Simulation summary

| Crystal | Theory | Remark | Result |
|---|---|---|---|
| SiO2/3C-SiC (100), slab 3 of 3 | r2SCAN+rVV10 | not checked against measurements | film electronic permittivity (out-of-plane) 2.20 |
| monolayer GeS in contact with TiC (100) | r2SCAN+rVV10 with HSE06 band edges | the sheet didn't stay whole; this method failed a lab check: a barrier's change between two contacts, against spectra | Ec − EF at the interface 1.909 eV; EF − Ev at the interface 0.49 eV |